DFT results

At the DFT (PBE) level, K2TaNbO6 (R3m) (+1.5% biaxial strain in the (0001) plane) (remark: doubtful) shows a directionally averaged hole effective mass (harmonic mean) of 1.643 m_0.
At the DFT (PBEsol) level, ordered LiTa0.5Nb0.5O3 (R-3) shows an electron effective mass m* of 0.61 m_0.
At the SevenNet-l3i5+D3(BJ) (machine-learned potential) level, ordered Sc0.8In0.2N (I4/mmm) (+1.5% biaxial strain in the (001) plane, other dimensions held) shows a strain energy of 7.643 meV per atom and an average in-plane stress (tensile positive) of 6.747 GPa.
At the PBE+D3(BJ) level, Na6S5O (P31m) shows an electron effective mass m* of 0.35 m_0.
At the PET-OMAD-S (machine-learned potential) level, ordered RbCl0.8I0.2 (P4/mmm) shows a volume of 37 A^3/atom.
At the HSE06@PBE level, ordered W0.25Mo0.75S2 (P-6m2) (-1% biaxial strain in the (0001) plane) shows a calculated band-gap energy of 1.3 eV.
At the MACE-MPA-0 (machine-learned potential) level, Sc2GaN3 (Immm) (on the lattice of Sc2InN3) shows a K0 of 117 GPa.
According to WC, AlB5N3P3 (Amm2) (at 1.5 GPa) (remark: doubtful) has a DOS within ~0.4 eV of EF of 0.132 states/eV per atom.